Co1 Ni5 S8 in F4̄3m, No. 216, +2.4% uniaxial strain parallel to [110] | r²SCAN | calculated energy band gap: 0.0 eV
Sb2PTe3 in Cm, +1% uniaxial strain along [001] | r2SCAN+D3(BJ) | calculated energy band gap: 0.0 eV
Al1 Cs1 S2 in C2/c, No. 15 | r²SCAN | calculated energy band gap: 4.1 eV
C1 S2 in Cmce, No. 64, at p = 2 GPa | r2SCAN+D3(BJ) | calculated energy band gap: 2.7 eV
YFe2Al2 in I4/mmm | mBEEF | calculated energy band gap: 0.0 eV
C1 O1 P2 Se2 in P2₁2₁2₁, No. 19 | HSE06+D3(BJ) | calculated energy band gap: 1.4 eV
Ta5 W2 in C2/m, No. 12, (001) in-plane biaxial strain of -1.5%, no out-of-plane cell relaxation | HSE06 | calculated energy band gap: 0.0 eV
O3 Y4 in I4/mmm, No. 139 | revTPSS | calculated energy band gap: 0.0 eV
Rh2CoSi in I4/mmm | LDA | calculated energy band gap: 0.0 eV
Ba3Ta2CrO9 in P-3m1, -1% uniaxial strain along [0001] | HSE06 | calculated energy band gap: 0.0 eV
FeIr3 in P63/mmc | OFR2 (remark: not the ground state) | calculated energy band gap: 0.0 eV
Mg1 O1 in Pm3̄m, No. 221 | N12-SX | calculated energy band gap: 4.6 eV [observed: Mg1 O1 (Fm-3m): band gap = 8.0 eV (probably optical gap)]
Na2MgHgF6 in R3, R3 order with 50% unlike pairs | HSE06 | calculated energy band gap: 4.6 eV
Ca2 Rh1 in Fm3̄m, No. 225 | HISS | calculated energy band gap: 0.0 eV
Rh1 Si5 U1 in P4/mmm, No. 123 | PBEsol | calculated energy band gap: 0.0 eV
Al2 O1 Ti6 in P3̄m1, No. 164, at p = 9 GPa | LAK | calculated energy band gap: 0.0 eV
Y3Ta2N5O2 in I4/mmm, at 10 GPa | HSE06 | calculated energy band gap: 1.3 eV
C4 Nb1 Si3 in Amm2, No. 38, at p = 6 GPa | r²SCAN | calculated energy band gap: 0.0 eV
Au1 Cu3 Sn6 in R3̄m, No. 166, -3% uniaxial strain parallel to [0001] | HISS | calculated energy band gap: 0.0 eV
In1 S3 Sb1 in Cmc2₁, No. 36, with the lattice vectors of InSbSe₃ | PBEsol0 | calculated energy band gap: 1.8 eV
Ag1 Al2 Cu1 S4 in I4̄2m, No. 121, under biaxial strain of +0.5% in the (001) plane | MS1 | calculated energy band gap: 1.9 eV
Se5 Sn7 Te2 in R3̄m, No. 166, [0001]–[11̄00] shear strain: +3.38% | LDA | calculated energy band gap: 0.0 eV
Ga1 Hf4 In1 in Cmmm, No. 65 | GAM | calculated energy band gap: 0.0 eV
Br4 I2 K2 Ti1 in C2/m, No. 12, at p = 6 GPa | DD-r2SCANH | calculated energy band gap: 2.2 eV